ordered Sc₀.₈Ga₀.₂N (space group Immm, no. 71); DFT-PBEsol; effective mass of electrons 0.27 m0
PdRb₂SSe (space group Imm2, no. 44); DFT-r2SCAN; effective mass of electrons 0.73 m0
ZnPb₃S₃Te (space group Pm, no. 6); DFT-PBEsol; effective mass of electrons 0.61 m0
Bi₂Au₃KRb₂ (space group R-3m, no. 166); DFT (LDA); effective mass of electrons 0.23 m0
Ti₂HfSiC₄ (space group P3m1, no. 156); r²SCAN+D3(BJ)-ATM; effective mass of electrons 0.67 m0
MgBa₂As₂ (space group Cmc2₁, no. 36); DFT-r2SCAN; effective mass of electrons 0.43 m0
Sn₂GeSSe₅ (space group P3m1, no. 156); MS0 (remark: doubtful: the gap is so narrow that the bands may be inverted); effective mass of electrons 0.44 m0
GaAl2P2As (space group I-4m2); DFT-PBEsol (remark: doubtful); effective mass of electrons 0.33 m0
tristrontium diarsenide (space group P-3m1, no. 164); DFT (LDA); effective mass of electrons 0.39 m0
Al₄P₃N (space group P-43m, no. 215); DFT-r2SCAN; effective mass of electrons 0.27 m0
TlK₂CsF₄ (space group Cm, no. 8); r²SCAN+D3(BJ)-ATM; effective mass of electrons 0.89 m0
Lu2O2Te (space group P-3m1); r²SCAN+D3(BJ); effective mass of electrons 0.36 m0
K2ZnSnTe4 (space group I-42m); DFT-r2SCAN; effective mass of electrons 0.32 m0
AuK₄RbAs₂ (space group R-3m, no. 166); MS1; effective mass of electrons 0.25 m0
AuCuHgSnS4 (space group I-4); DFT-HSE06; effective mass of electrons 0.07 m0
Al6P4AsSb (space group P3m1); DFT-r2SCAN; effective mass of electrons 0.37 m0
AgGaSiSe4 (space group I-4); MS1; effective mass of electrons 0.22 m0
titanium orthosilicate (space group Pmc2₁, no. 26); mTASK (remark: doubtful); effective mass of electrons 1.82 m0
In₂HgTeSe₃ (space group Cm, no. 8); AM05; effective mass of electrons 0.08 m0
AlVO4 (space group F-43m); DFT-r2SCAN; effective mass of electrons 3.45 m0
Zn₃Mg₃Se₄Te₂ (space group P3m1, no. 156); DFT (LDA); effective mass of electrons 0.13 m0
PbCaSSe (space group R3m, no. 160); mTASK (remark: doubtful); effective mass of electrons 0.33 m0
Mg3NbSbO8 (space group R3m); r²SCAN+D3(BJ); effective mass of electrons 0.41 m0
ZnCdMgS₃ (space group R3m, no. 160); DFT-PBEsol; effective mass of electrons 0.18 m0